{"compound": "an O vacancy with added N near the interface of amorphous Al2O3 on amorphous InGa3Zn2O8", "system": "0.4 Å into the amorphous Al2O3 from interface 2", "method": "HISS", "remark": "one site in one model; a nearby site is lower; a lower state of another sort isn't counted; not checked against measurements", "E_bind of N (isolated-atom reference, positive = stable against loss of the atom), same charge 0 with and without the atom [eV]": 5.05}
{"compound": "oxygen-vacancy–nitrogen complex near the interface of an amorphous Al2O3 film on amorphous SiO2", "system": "0.6 angstroms inside the Al2O3 (amorphous) from interface 1", "method": "HSE06 hybrid DFT", "remark": "one site in one model; includes a wider rearrangement of the stack; not checked against measurements", "energy required to remove the N atom to a free atom, with the Fermi level at the CBM of amorphous Al2O3 [eV]": 6.92}
{"compound": "V_O–N complex near the a-SiO2/a-InGaZnO4 interface, model 2", "system": "1.2 angstroms inside the InGaZnO4 (amorphous) from interface 1", "method": "HSE06 hybrid DFT", "remark": "one site in one model; the defect moves or rebonds away from this site; a nearby site is lower; a lower structure may be missing; not checked against measurements", "E_bind of N (isolated-atom reference, positive = stable against loss of the atom), same charge +2 with and without the atom [eV]": 1.53, "energy required to remove the N atom to a free atom, with the Fermi level at midgap of amorphous InGaZnO4 [eV]": 1.86, "energy required to remove the N atom to a free atom, with the Fermi level at the CBM of amorphous InGaZnO4 [eV]": 3.75}
{"compound": "oxygen-vacancy–nitrogen complex near the interface of an amorphous Al2O3 film on amorphous InGaZnO4", "system": "1.2 angstroms inside the Al2O3 (amorphous) from interface 1", "method": "HISS", "remark": "one site in one model; includes a wider rearrangement of the stack; a lower structure may be missing; an unsure charge correction; not checked against measurements", "N binding energy with EF at the valence band edge of a-InGaZnO4 (free-atom reference, positive = bound) [eV]": 5.18}
{"compound": "oxygen-vacancy–nitrogen complex near the interface of an amorphous HfO2 film on amorphous InGa3Zn2O8", "system": "2.5 angstroms inside the InGa3Zn2O8 (amorphous) from interface 1", "method": "HSE06 hybrid DFT", "remark": "one site in one model; includes a wider rearrangement of the stack; not checked against measurements", "E_bind of N (isolated-atom reference, positive = stable against loss of the atom), same charge +1 with and without the atom [eV]": 3.70, "E_bind of N (isolated-atom reference, positive = stable against loss of the atom), same charge 0 with and without the atom [eV]": 3.72, "energy required to remove the N atom to a free atom, with the Fermi level at the CBM of amorphous InGa3Zn2O8 [eV]": 4.06}
{"compound": "oxygen-vacancy–nitrogen complex near the interface of an amorphous Al2O3 film on amorphous InGaZn4O7", "system": "0.2 angstroms inside the InGaZn4O7 (amorphous) from interface 2", "method": "HSE06 hybrid DFT", "remark": "one site in one model; a lower structure may be missing; not checked against measurements", "E_bind of N (isolated-atom reference, positive = stable against loss of the atom), same charge +2 with and without the atom [eV]": 2.78}
{"compound": "oxygen-vacancy–nitrogen complex near the interface of an amorphous HfO2 film on amorphous InGaZn4O7", "system": "0.9 angstroms inside the InGaZn4O7 (amorphous) from interface 2", "method": "HSE06 hybrid DFT", "remark": "one site in one model; a nearby site is lower; a lower state of another sort isn't counted; a lower structure may be missing; includes a wider rearrangement of the stack; not checked against measurements", "E_bind of N (isolated-atom reference, positive = stable against loss of the atom), same charge +2 with and without the atom [eV]": 5.14, "N binding energy with EF at the valence band edge of a-InGaZn4O7 (free-atom reference, positive = bound) [eV]": 9.70, "energy required to remove the N atom to a free atom, with the Fermi level at midgap of amorphous InGaZn4O7 [eV]": 7.22}
{"compound": "O vacancy with added N near the interface of amorphous HfO2 on monolayer WSe2", "system": "2.0 angstroms inside the HfO2 (amorphous) from interface 1", "method": "HSE06+D3(BJ)", "remark": "one site in one model; the defect moves or rebonds away from this site; includes a wider rearrangement of the stack; a lower structure may be missing; not checked against measurements", "binding energy (positive if bound) relative to a free N atom (Fermi level at the VBM of monolayer WSe2) [eV]": 3.36, "binding energy (positive if bound) relative to a free N atom (Fermi level at mid-gap of monolayer WSe2) [eV]": 5.55, "binding energy (positive if bound) relative to a free N atom (Fermi level at the CBM of monolayer WSe2) [eV]": 8.18}